Computed values

short-circuited CoSi$_{2}$(111)/Al$_{0.86}$B$_{0.14}$N(0001)/CoSi$_{2}$(111) capacitor with a wurtzite film and Si-terminated electrodes, 8 cation planes, ordered alloy with zigzag minority-cation chains, fluorite CoSi$_{2}$ in-plane strained to the film, abrupt interfaces and one domain
functional: RPBE on r2SCAN+rVV10 geometries
remark: the same calculation in r2SCAN+rVV10 missed its lab check; the electrode is strained by up to 7.1%; an electrode reconstructed; includes any change in the interface's bonding
n-type Schottky barrier for P away from the electrode relative to P toward it: -0.27 eV

amorphous In-Zn mixed oxide with a molar In-to-Zn ratio of 1:5, Zn atom (neighbours O at 1.93, 1.98, 2.00 and 2.06 Å; nearest metal Zn at 2.76 Å), quenched structure 5, no defects
functional: HSE06 ΔSCF on r2SCAN geometries
remark: not checked against measurements; a learned potential made the glass
Zn 2p core-level shift (CLS) from the mean Zn binding energy in the pristine film: -0.09 eV

Ga$_{2}$O$_{3}$ in the amorphous state, O atom (bonded to 3 Ga; 3.82 Å from the defect) at an O vacancy holding two H (charge 0; as two H on metals; the missing O was bonded to 3 Ga; nearest metals Ga at 1.8 Å, Ga at 1.9 Å, Ga at 2.0 Å, Ga at 2.8 Å and Ga at 3.2 Å)
functional: DFT-r2SCAN
remark: not checked against measurements; a learned potential made the glass; with the core hole its sign may differ
initial-state O 1s binding energy relative to the average for oxygen in the defect-free film: -0.18 eV
ΔE$_{B}$(O 1s, initial state) with respect to the same site in the defect-free cell: 0.02 eV

In occupying a Cu site at the coincidence-site-lattice Σ5 (310)[001] symmetric tilt boundary in θ-CuAl$_{2}$, 1 solute atom per 0.91 nm²
functional: DFT-r2SCAN
remark: not checked against measurements
E$_{seg}$ at the most stable segregation site, relative to a substitutional site in bulk CuAl$_{2}$ (negative if bound): -0.30 eV

reaction Ru(cymene)(chd)* + O* → Ru(chd)* + cyclo[C(CH(CH3)2)CHCHC(CH3)(O)CHCH]* on Ru(10-11), chd: 1,3-cyclohexadiene, cymene: p-cymene
functional: harmonic transition-state theory on optB88-vdW//rev-vdW-DF2
remark: the same calculation in rev-vdW-DF2 missed its lab check on barriers; an adsorbate's ring lies on the surface, and has nearly left its metal; the path may rise further; only an estimate, as no saddle converged
log10(k$_{rev}$/s⁻¹) at 300 °C, per site at unit coverages: -19.7

bimolecular gas-phase addition step H$_{2}$S + RuOF$_{4}$ → Ru(OH)(SH)F$_{4}$
functional: PW6B95-D3(BJ)//ωB97X-D3(BJ)
remark: not checked against measurements; spin-contaminated; a far lower saddle may exist
enthalpic barrier at 298 K from infinitely separated reactants along the triplet reaction path: 78.6 kJ mol⁻¹

CH$_{3}$CH$_{2}$I* → CH$_{3}$CHI* + H* on Mo(110) precovered with 10.7 CO/nm², slab cell with a surface area of 1.12 nm²
functional: optB88-vdW//rev-vdW-DF2
remark: the same calculation in rev-vdW-DF2 missed its lab check on clean surfaces' barriers; the layer rearranges into a higher form than its reference, and a lower one may exist; an adsorbed state may be short-lived
reverse activation barrier from the separately adsorbed products: 0.67 eV

4H-carborundum in P6$_{3}$mc, titanium–fluorine defect pair (Ti$_{Si}$–F$_{C}$), 4H polytype, charge +3, on the C site with 4 Si at 1.88 to 1.90 Å and the Si site with 4 C at 1.88 to 1.89 Å, atom: Ti with 3 C at 1.96 to 2.00 Å and 1 F at 2.02 Å, part of the defect
functional: PBEsol ΔSCF on r2SCAN geometries
remark: such values missed their lab check, which had only other elements
Ti 2p core-level shift with respect to Ti_Si in the 0 charge state: 1.67 eV

reaction Ni(acac)2* → Ni(acac)* + acac* on Ni/Si-terminated NiSi(111) precovered with 3.9 I per nm², 1.54 nm² cell, acac: acetylacetonate
functional: harmonic transition-state theory on RPBE//rev-vdW-DF2
remark: no saddle, and the path may rise further; may be too fast, as any rise to the separated fragments isn't counted; DFT didn't follow the whole path
log10 γ (reaction probability per gas-phase collision with the surface, no blocking by the layer, 300 °C): -24.7

OH/NH-terminated β-Si$_{3}$N$_{4}$(0001) (6.0 and 6.0 nm⁻², respectively), ordered monolayer of the silanetriol C12H28O3Si (O-H* + R-Si(OH)3 → O-Si(OH)2R* + H2O, R = dodecyl)
functional: rev-vdW-DF2
remark: not checked against measurements; the silanes aren't cross-linked; the uncoated surface has a lower, rebuilt form; a small difference, which magnifies errors
incremental reaction energy per added molecule (2.00 → 4.00 nm⁻², negative if exothermic): -1.0 eV

otherwise H-covered Si(111), band of the symmetric Si-H stretch of SiH3 bonded to Si (one mode per cell) at the reacting site after the step Si2H6(g) → Si2H5* + H* (at two neighbouring top atoms (bare Si and bare Si)), 1.2 nm² cell
functional: DFT-PBEsol
remark: the product may have lower forms
harmonic vibrational frequency: 2134 cm-1

germanium in Fd$\bar{3}$m, substitutional Mn on the Ge site at the Lomer dislocation core, Burgers vector 1/2⟨110⟩, line along ⟨110⟩, glide plane (001), core structure: 5/7 ring, one defect per 16.1 Å of line
functional: HSE06 on r2SCAN geometries
remark: the same calculation in r2SCAN missed its lab check in Si; an electronic state is unsure; the crystal between the cell's cores is strongly sheared
binding energy to the dislocation (positive = attractive) at a Fermi level 0.05 eV above the VBM: 1.21 eV
binding energy to the dislocation (positive = attractive) at a Fermi level 0.14 eV above the VBM: 1.39 eV